| Formula | Space group | System | Method | Remark | Result |
|---|---|---|---|---|---|
| gas-phase reaction SnMe3(SH) → SnMe3 + SH | - | - | r2SCAN-D4//PBE0-D3(BJ) | not checked against measurements | bond-breaking enthalpy at 298 K 314.1 kJ mol⁻¹ |
| α-cristobalite SiO₂(101) with single silanols (one OH per surface Si) at 4.9 per nm² | - | reaction O-H* + P(NMe2)3 → O-P(NMe2)2* + HNMe2 (first ligand exchange), 1.63 nm² surface cell | ωB97M-V//r2SCAN+rVV10 | r2SCAN+rVV10 missed its lab check on barriers | transition-state energy relative to the adsorbed state 1.25 eV; transition-state energy relative to the separated reactants 0.33 eV; E_a,rev (from an intermediate) 1.43 eV; overall activation energy, largest rise from any state to a later one, with desorption included 1.25 eV |
| CO2 adsorbed on Co/Si-terminated CoSi2(110) | - | - | detailed balance with unit sticking on r2SCAN+rVV10//rev-vdW-DF2 | the same calculation in rev-vdW-DF2 missed its lab check on binding energies | log10 of the rate constant for desorption in s⁻¹ at 200 °C 6.6; log10 of the rate constant for desorption in s⁻¹ at 300 °C 8.4; log10 of the rate constant for desorption in s⁻¹ at 400 °C 9.6 |
| amorphous InGaZnO4 (cooled at 270 K/ps) | - | O atom (bonded to 3 In and 1 Zn at 1.88 to 2.33 Å), defect-free, quenched sample 6 | r2SCAN | such values missed their lab check; a learned potential made the glass | ¹⁷O NMR quadrupolar coupling parameter C_Q 2.39 MHz; asymmetry parameter η of the electric field gradient tensor 0.47 |
| amorphous ternary oxide containing gallium and zinc in a mole ratio of 1 to 1 | - | O atom (of a hydroxyl; neighbours Zn at 1.95 Å (which has 3 O), Zn at 1.98 Å (4 O), Zn at 2.26 Å (5 O); H at 0.975 Å; 0.98 Å from the defect) at an O vacancy holding two H (charge +2; as one H on metal and a hydroxyl; the missing O was bonded to 2 Ga and 1 Zn; nearest metals Ga at 1.7 Å, Ga at 2.1 Å, Zn at 2.2 Å, Zn at 3.3 Å and Zn at 3.5 Å) | r2SCAN ΔSCF | a learned potential made the glass; without the cell's charged background, about 0.2 eV higher per unit of positive charge | O 1s XPS binding energy shift vs. the mean over O atoms in the defect-free film 1.26 eV |
| reactant complex of the gas-phase abstraction Ir(MeCp)(chd) + O → Ir(cyclo[C(CH2)CHCHCHCH])(chd) + OH | - | triplet; chd: 1,3-cyclohexadiene | ωB97X-D3(BJ) | - | scissile C–H bond distance 1.10 Å; bond order (Mayer) of the C–H bond broken on going from reactants to products 0.94; r_O–H (bond formed during the reaction) 3.11 Å; MBO of the O–H bond that forms in the reaction 0.00 |
| amorphous ternary oxide containing indium and zinc in a mole ratio of 1 to 5 | - | O atom (bonded to 2 In and 2 Zn; 3.09 Å from the defect) at an O vacancy (charge +2; the missing O was bonded to 3 In and 2 Zn; nearest metals In at 2.5 Å, In at 2.5 Å, Zn at 2.5 Å, In at 2.6 Å and Zn at 2.7 Å) | LAK on r2SCAN geometries | such values missed their lab check; a learned potential made the glass | ¹⁷O NMR quadrupolar coupling parameter C_Q 2.31 MHz |
| cubic NiAl (nickel monoaluminide) | Pm3̄m | unsupported (110) film with a thickness of 0.2 nm, made, 1 monolayer | PBEsol on rescaled r2SCAN geometries | not checked against measurements | E − E_bulk per atom at 0 K 1.362 eV/atom; excess energy per unit nominal surface area at 0 K 1.88 J/m² |
| gas-phase dissociative ionization e⁻ + InMe2(NH3) → InMe(NH3) + CH3⁺ + 2 e⁻ | - | - | r2SCAN-D4//ωB97X-D3(BJ) | not checked against measurements | thermodynamic energy threshold E_thr at 0 K 11.38 eV |
| hydroxyl-covered monoclinic HfO₂(1̄11) with OH densities of 2.3 nm⁻² (terminal) and 2.3 nm⁻² (bridging) | - | Si atom (bonded to 3 Cl and Si, and to 2 O of the surface) of intact adsorbed Si2Cl6, adsorption density 0.76 nm⁻² | r2SCAN ΔSCF on r2SCAN+rVV10 geometries | its lab check passed, but had no case like this; partly dissociated, with a bond stretched by over 18%; at best metastable, as a reacted form is lower | Si 2p3/2 core-level binding energy (CLBE, from the surface's pre-adsorption vacuum level, aligned to one measured peak) 107.27 eV |
| polar orthorhombic (Pca21) Hf₀.₅Zr₀.₅O₂ with Gd on 12.5% of the cation sites and compensating vacancies on 3.12% of the O sites | - | (001) thin film under +2% biaxial strain, one quasirandom Hf₁₄Zr₁₄Gd₄O₆₂ supercell | r2SCAN+rVV10 | - | ECN of O 3.3; mean bond length at O sites 2.156 Å |
| scission of surface-bound CH₃N(CH)NH₂ into surface-bound CH₃NCH and NH₂ on Ru(0001) | - | - | harmonic transition-state theory on rev-vdW-DF2 | this method missed its lab check on barriers | log₁₀ of the forward rate constant k_f (s⁻¹) at 200 °C 11.5; log₁₀ of the forward rate constant k_f (s⁻¹) at 300 °C 11.9; log₁₀ of the forward rate constant k_f (s⁻¹) at 400 °C 12.1; log10(k_rev/s⁻¹) at 300 °C, per site at unit coverages -3.9 |
| B4C | Cm | interstitial Co, with the pure elements as reservoirs | rev-vdW-DF2 with HSE06 band edges | a lower state may be missing; not checked against measurements | midgap formation energy 3.10 eV; defect charge state q (E_F at midgap) 0.00 e |
| the gas-phase ion-pair formation e⁻ + AlBr3(SMe2) → AlBr3⁻ + Me2S⁺ + e⁻ | - | - | r2SCAN-D4//ωB97X-D3(BJ) | not checked against measurements | thermodynamic energy threshold E_thr at 0 K 8.00 eV |
| Pca2_1 HfO₂(111) ferroelectric capacitor with Rh(111) electrodes under short-circuit boundary conditions | - | sharp-interface monodomain model, 6 cation planes, fcc Rh strained to the film's in-plane cell, cubic fluorite reference for P | r2SCAN+rVV10 | not checked against measurements | polarization along the film normal for the mid-film structure at zero electric field, with respect to cubic fluorite 33.2 μC/cm²; electric flux density D at mid-thickness of the film 33.5 μC/cm²; perpendicular strain ε_⊥ at the centre of the film, measured from bulk with the same in-plane lattice 0.1 %; bulk-averaged out-of-plane polar cation–anion offset Δz_bulk 0.17 Å |
| rutile TiO2 | P42/mnm | Zr on Ti's site, charge 0, atom: O with 2 Ti at 1.93 to 1.95 Å and 1 Zr at 2.07 Å, 2.1 Å from the defect | r2SCAN | - | O Bader charge q (ground state) -1.21 e; defect-induced change in the Bader charge on oxygen -0.04 e |
| the reaction CH3N(C)CH2CNCH2* + O* → CH3N(C)CH2CNCH* + OH* on Ni(111) | - | - | r2SCAN+rVV10//rev-vdW-DF2 | the same calculation in rev-vdW-DF2 missed its lab check | activation energy E_a (reference: reactants adsorbed separately) 1.20 eV |
| the gas-phase reaction Ta(N(CH3)2)5 → Ta(N(CH3)2)4 + N(CH3)2 | - | - | ωB97M-V//PBE0-D3(BJ) | not checked against measurements | reaction enthalpy Δ_rH at T = 298 K 277.0 kJ mol⁻¹ |
| bare (001) surface of the monoclinic polymorph of WO₃ | - | ordered monolayer of the phosphonic acid C10H6F17O3P (R-PO(OH)2 → RPO3H* + H*, R = 1H,1H,2H,2H-perfluorodecyl, H* on a surface anion), 1.84 molecules/nm², 1 per cell | BEEF-vdW on rev-vdW-DF2 geometries | not checked against measurements; protons moved, so the layer isn't quite the equation's product | ΔE_rxn per molecule (vs uncoated surface + gas, negative if favourable) -2.31 eV |
| one Ni atom on free-standing monolayer 1H-MoS2 with two neighbouring S vacancies in the upper face | - | where it lands from below | r2SCAN+rVV10 | this method missed its lab check | height above the mid-plane of the sheet -2.52 Å |
| reaction NiCp(NO)* → Ni(NO)* + (Cp)* on Ni-terminated δ-Ni2Si(100) (axes b < a < c) | - | - | harmonic transition-state theory on rev-vdW-DF2 | this method missed its lab check on barriers | log₁₀ of the forward rate constant k_f (s⁻¹) at 200 °C 1.6; log₁₀ of the forward rate constant k_f (s⁻¹) at 300 °C 3.7; log₁₀ of the forward rate constant k_f (s⁻¹) at 400 °C 5.1; log10(k_rev/s⁻¹) at 300 °C, per site at unit coverages 4.0; log10 of the reactive sticking probability at 300 °C 0.0 |
| gaseous Ta4Cl16F4 in the saturated vapor over solid Ta4Cl16F4 | - | I4̄ molecular crystal with 1 formula unit in the primitive unit cell | PBE0-D4//rev-vdW-DF2 | the same calculation in rev-vdW-DF2 missed its lab check on differences between like compounds; melting and decomposition are ignored | mole fraction in the saturated vapor at a total pressure of 1 Torr 0.00021 |
| dissociation of GaH⁺ into Ga and H⁺ in the gas phase | - | - | ωB97M-V//ωB97X-D3(BJ) | not checked against measurements | E_diss at 0 K 7.80 eV |
| cubic NiSi₂ (nickel disilicide) | Fm3̄m | randomly distributed Si_Ni substitutional defects, 5.8 defects per 100 lattice sites, i.e. 17% of the Ni sublattice | PBEsol | a cell changed shape, which a film might not allow | mass per unit volume 4.46 g/cm^3; volume change relative to the perfect crystal with the same number of lattice sites (uncertainty at least 0.5 percentage points) 4.1 % |
| interstitial H in amorphous Ga-Zn oxide (Ga:Zn = 5:1) | - | Fermi level at the conduction band minimum, against ½H2 | HSE06 (relaxed in HSE06) | a learned potential made the glass; not checked against measurements; some of its traps are shallow in r2SCAN, and may ionise in a larger cell | formation energy spread (1σ) over sites at charge -1 0.30 eV |
| Ag self-diffusion along a Σ5 (210)[001] symmetric tilt GB in face-centered cubic Ag | - | - | RPBE | the same calculation in r2SCAN missed its lab check; may depend on the cell's width | [12̄0] diffusion activation energy, migration plus any defect formation 0.47 eV; activation energy difference relative to bulk diffusion, along the easiest direction -0.73 eV |
| dissociation of CH₄* into CH₃* and H* on the Si-terminated TiSi(210) surface (lattice parameters b < c < a) | - | - | harmonic transition-state theory on optB88-vdW//rev-vdW-DF2 | the same calculation in rev-vdW-DF2 missed its lab check on barriers | log₁₀ of the forward rate constant k_f (s⁻¹) at 200 °C 1.0; log₁₀ of the forward rate constant k_f (s⁻¹) at 300 °C 2.9; log₁₀ of the forward rate constant k_f (s⁻¹) at 400 °C 4.3; log10(k_rev/s⁻¹) at 300 °C, per site at unit coverages 8.0; log10 of the reactive sticking probability at 300 °C -9.1 |
| gas-phase reaction MoH2Cp2 → MoCp2 + H2 | - | - | RPBE//PBE0-D3(BJ) | not checked against measurements | reaction enthalpy Δ_rH at T = 298 K 93.6 kJ mol⁻¹ |
| ZrO₂:(Ca,Ta) in the polar Pca2₁ phase, on 3.12% and 6.25% of cation sites respectively | - | zero stress, single Zr₂₉Ta₂CaO₆₄ SQS, single domain, axis 1 ∥ long axis, axis 3 ∥ P (fluorite reference) | r2SCAN | not checked against measurements | piezoelectric coefficient e33 -1.45 C/m2; piezoelectric coefficient e31 -2.07 C/m2; piezoelectric coefficient e32 -1.87 C/m2; piezoelectric coefficient e15 -0.30 C/m2; piezoelectric coefficient e24 0.77 C/m2 |
| aqueous [In(C6H4O2)(H2O)4]⁺ | - | octahedral, singlet, ligand bound by 2 phenolic O; ligand, in any protonation state: catecholate | B3LYP-D4/C-PCM with no outer waters | - | highest harmonic vibrational frequency 3804 cm⁻¹ |
| aqueous SiH(SiH₃)₂-H + OH⁻ reaction (Si-H cleavage, Si cluster model) | - | explicit solvation by 3 further H2O, 1 mol dm⁻³ etchant, by an associative mechanism | ωB97M-V/C-PCM//B3LYP-D4 | this method missed its lab check; the change with temperature is unreliable | log10 of the reaction rate per bond in 1/s from the Eyring equation at 80 °C with 1 M etchant 1.6 |
| hydrogenated amorphous silicon carbonitride (SiCN:H) with 39% H (modelled as Si36N22C28H54) | - | reaction Si-C + CH3OH → Si-OCH3 + H-C of one molecule with one Si-C bond, at one 1.89 Å bond picked as typical, with the attacked Si bonded to 3 N and 1 C, and the leaving C to 2 H and 2 Si at angles of 107°, 110° and 115° to the bond, with the molecule beside it, before it reacts | r2SCAN+rVV10 | the glass is a bond-switching model | Bader effective charge of the Si being attacked 3.00 e; Bader charge of the leaving carbon -1.45 e; Bader charge on the O atom of the molecule -1.19 e; Bader charge on the transferred H atom 0.61 e |